Computed values

We ran r2SCAN-D4//ωB97X-D3(BJ) on the reactant complex of the gas-phase oxidative addition RhCp + SiHCl3 → RhH(SiCl3)Cp (triplet) (remark: not checked against measurements) and found that its relative enthalpy ΔH at 298 K (isolated reactants taken as zero) is -92.2 kJ/mol.
We ran ωB97M-V//ωB97X-D3(BJ) on the gas-phase ligand exchange Sc(acac)3 + BH3 → ScH(acac)2 + BH2OC(CH3)(CHC(CH3)(O)) (acac: acetylacetonate) (remark: not checked against measurements) and found that its enthalpy of the singlet transition state for step 2 of 2 relative to the separated reactants at 298 K is 93.8 kJ/mol.
We ran PBEsol ΔSCF on r2SCAN+rVV10 geometries on an F atom (bonded to C, and to Hf of the surface; one of 2 alike) of intact adsorbed CHF3 on bare monoclinic HfO2(001) (coverage 0.95 per nm²) (remark: not checked against measurements; the surface is metastable, as it has a lower form; a bond of the surface opens) and found that its F 1s BE shift (reference: F attached to C in CHF3 vapor) is 0.24 eV.
When layered hexagonal (held flat) AlN with Zn on 16.7% of the cation sites and Si on 16.7% of the cation sites (clamped to the wurtzite phase's (0001) plane at -2% biaxial strain, one quasi-random Al32Zn8Si8N48 cell) is calculated with r2SCAN+rVV10 (remark: not checked against measurements), the a is 3.036 Å and the unit-cell edge c is 4.934 Å.
We ran rev-vdW-DF2 on Zr(C2H5)F3 on aluminum-terminated D0₂₃-structured ZrAl3(110) and found that its smallest bond length between Zr of the adsorbate and Al of the surface is 2.90 Å, its nearest-neighbor distance from adsorbate Zr to surface Zr is 2.91 Å, its smallest bond length between C of the adsorbate and Al of the surface is 2.22 Å, its smallest bond length between F of the adsorbate and Al of the surface is 1.89 Å, its intra-adsorbate Zr–C bond length is 2.41 Å and its C-C bond length of the adsorbed species is 1.54 Å.
We ran r2SCAN+rVV10 on a single germanium adatom on bare WC(0001) ending in W and found that its d_min(adatom–W) at the saddle point of the lowest-energy hopping path is 2.51 Å, its height above the topmost atom of the clean surface at the saddle point of the lowest-barrier hop is 2.08 Å, its QTAIM (Bader) charge at the saddle point of the lowest-barrier hop is -0.30 e and its adatom spin moment magnitude (Hirshfeld) at the lowest-barrier hopping saddle point is 0.28 μB.
When the reaction CH3CH2I* → CH3CHI* + H* on Rh(111) precovered with 1.9 acac per nm² (1.57 nm² cell, acac: acetylacetonate) is calculated with harmonic transition-state theory on RPBE//rev-vdW-DF2 (remark: any barrier to entering the layer is left out), the log10 of the reactive sticking coefficient at 300 °C, neglecting site blocking by the layer is -15.0.
When Mo on Ge's site in rutile GeO2 (P42/mnm) (net spin 1 μB at charge +1 and 2 μB at charge 0) is calculated with HISS (remark: such values missed their lab check), the Franck–Condon shift dFC in charge state +1, from the geometry of charge state 0 is 0.94 eV, the mean number of phonons emitted (Huang–Rhys factor) on relaxing in charge state +1 from the charge 0 geometry is 11, the ħω_eff, charge state q = +1, along the +1/0 configuration coordinate is 82 meV, the Franck–Condon shift dFC in charge state 0, from the geometry of charge state +1 is 0.94 eV, the mean number of phonons emitted (Huang–Rhys factor) on relaxing in charge state 0 from the charge +1 geometry is 11 and the ħω_eff, charge state q = 0, along the +1/0 configuration coordinate is 81 meV.
When a free-standing [100] nanowire (d = 0.45 nm) of diplatinum silicide (I4/mmm) (4 atoms per repeat, as Pt2Si2) is calculated with DFT (r2SCAN) (remark: not checked against measurements), the energy per atom relative to the bulk crystal at 0 K (excess atoms referenced to diamond-structure Si) is 1.273 eV/atom and the excess energy per unit nominal surface area at 0 K with diamond-structure silicon as the reference for surplus atoms is 1.47 J m-2.
When Sb on S's site in Ge4Se3S (P-1) (an ordered alloy) is calculated with DD-RSH-CAM (remark: may be too deep; this method missed its lab check), the (-/0) acceptor level above the valence band is 0.37 eV and the (-/0) acceptor level below the conduction band is 1.04 eV.
When the band of the bend of OH bonded to Si (mixed with the Si-O stretch of OH bonded to Si; motion of the slab's own bonds; the lower in wavenumber of 2 such; one mode per cell) at the reacting site before the step Zn-O-H* + Hf(NMe2)4 → Zn-O-Hf(NMe2)3* + HNMe2 (earlier: ZnMe2 binds at O-H and loses Me as CH4, then H2O replaces the grafted group's Me with OH, releasing CH4) on hydroxylated (101) face of α-cristobalite SiO2 with 4.9 OH nm⁻² present as single silanols (1.6 nm² cell) is calculated with DFT (PBEsol) (remark: not checked against measurements), the IR intensity per cell with the field normal to the surface is 15 km/mol.
We ran hybrid DFT (HSE06) on the F_O-Al_Si complex in hafnon (hafnium(IV) silicate) (charge -1, spin 1/2, about Cs symmetry, nucleus: Si with 4 O at 1.60 to 1.63 Å, 3.6 Å from the atom with the most spin) (remark: this charge is never the stable one; the isotropic part lacks core polarization) and found that its eigenvalue of A(²⁹Si) closest to zero is 0.13 MHz, its ²⁹Si principal hyperfine coupling constant (intermediate in magnitude) is 0.91 MHz and its largest-magnitude principal component of A(²⁹Si) is -2.76 MHz.
We ran r2SCAN+rVV10 on a single P atom adsorbed on Mg(0001) (remark: this method missed its lab check on barriers) and found that its Ea for hopping along the fast-diffusion direction is 0.215 eV.
We ran r2SCAN + defect scattering theory on C at a vacancy of Ni near Ni on Al's site in Ni2Al3 (P-3m1) (replacing one 2d Al atom) (remark: not checked against measurements; another form has nearly the same energy) and found that its orientationally averaged specific residual resistivity (dilute limit) is 29.9 μΩ cm per at.%, its Δρ0,a/c in the dilute limit is 23.9 μΩ cm per at.% and its residual resistivity increase per at.% of defects along [001], dilute limit is 42.0 μΩ cm per at.%.
When the band of the Si-Si stretch of SiH2 bonded to Cl and Si (mixed with the motion of the slab's own bonds; one mode per cell) at the reacting site after the step SiH3Cl(g) → SiH2Cl* + H* (at the two atoms of one dimer (bare Si and bare Si)) on clean, 2×1-reconstructed (001) face of silicon (2.4 nm² cell) is calculated with r2SCAN+rVV10 (remark: the product may have lower forms), the contribution of the assigned motion to the band is 60 %.
We ran hybrid DFT (HSE06) on the C_N-C_N complex in aluminium nitride (charge +3, spin 1/2, about Cs symmetry, nucleus: C with 1 C at 1.34 Å and 2 Al at 2.05 to 2.24 Å, part of the defect and with the most spin) and found that its smallest-magnitude principal value of the ¹³C hyperfine tensor is -6.33 MHz, its ¹³C hyperfine tensor eigenvalue with the second-largest absolute value is -7.35 MHz, its principal ¹³C hyperfine coupling constant of largest magnitude is 86.0 MHz and its core spin-polarisation contribution to the ¹³C Fermi contact term is -34.9 MHz.
When the point defect Re_Ga in alpha-gallium sesquioxide (R-3c) is calculated with r2SCAN with HSE06 band edges (remark: spin-orbit coupling matters here, and is left out; less sure for a partly filled d or f shell; an unsure finite-size correction; the host's gap may be too narrow), the (3+/4+) transition level above the valence band is 1.41 eV and the (3+/4+) transition level below the conduction band is 3.23 eV.
We ran ωB97X-D3(BJ) on the protonolysis reaction SiH(CH3)2(NH2)(g) + NH3(g) → SiH(CH3)(NH2)2(g) + CH4(g) and found that its Δ‡S at 298 K and 1 bar (singlet PES, referenced to separated reactants) is -154.2 J/(mol K) and its ZPE(TS) − ΣZPE(isolated reactants) for the singlet path is -0.1 kJ/mol.
When the point defect Pt_Mg in magnesium monoxide (charge -1, spin 1/2, about D4h symmetry, nucleus: Mg with 6 O at 1.89 to 2.14 Å, 4.34 Å from the atom with the most spin, mean of 2 alike) is calculated with hybrid DFT (HSE06) (remark: the isotropic part lacks core polarization), the ²⁵Mg principal hyperfine coupling constant of smallest magnitude is 1.03 MHz, the ²⁵Mg A-tensor eigenvalue ranked second by absolute value is 1.03 MHz and the ²⁵Mg HFC principal component Aii (largest in magnitude) is 1.06 MHz.
When F2 adsorbed on Si0.5Ge0.5(100), with OH on each dimer's Si and H on its Ge, on alternate sides of the row (coverage 0.82 per nm², reacted: split into 2 × F (on Si), 1 F-F bond opened) is calculated with r2SCAN+rVV10 (remark: one random arrangement of the alloy), the dispersion component of the adsorption energy from the nonlocal correlation functional is -0.09 eV.
We ran harmonic transition-state theory on rev-vdW-DF2 on cyclo[CCCH2CH2CCH(O)CH2CH2]_ad + O_ad → cyclo[CCCH2CH2CH(O)CCH2CH]_ad + OH_ad on the (100) surface of Ir (remark: this method missed its lab check on barriers) and found that its log10 of the forward rate constant in s⁻¹ at 200 °C, per site at unit coverages is -3.3, its log10 of the forward rate constant in s⁻¹ at 300 °C, per site at unit coverages is -0.4, its log10 of the forward rate constant in s⁻¹ at 400 °C, per site at unit coverages is 1.6 and its log10 of the reverse reaction rate per site in s⁻¹ at unit coverages and 300 °C is -3.3.
We ran RPBE//rev-vdW-DF2 on the decomposition of Si3H8* into SiH3SiH2SiH2* and H* over Si-terminated C54 TiSi2(111) with C6H6 preadsorbed at 1.7 × 10¹⁴ cm⁻² (1.82 nm² cell) (remark: an adsorbed state may be short-lived; the saddle is mainly another motion than the bond's breaking) and found that its activation energy of the reverse reaction from the separately adsorbed products is 0.38 eV.
We ran B2GP-PLYP-D3(BJ)//ωB97X-D3(BJ) on the gas-phase dissociative electron attachment e⁻ + Mg(SiMe3)2 → Mg(SiMe3) + SiMe3⁻ (remark: not checked against measurements) and found that its thermochemical threshold at 0 K is 1.47 eV.
When the gas-phase dissociation Hf(OMe)4(OMe2) → Hf(OMe)4 + Me2O is calculated with ωB97M-V//ωB97X-D3(BJ) (remark: not checked against measurements), the BDE(0 K) is 0.50 eV.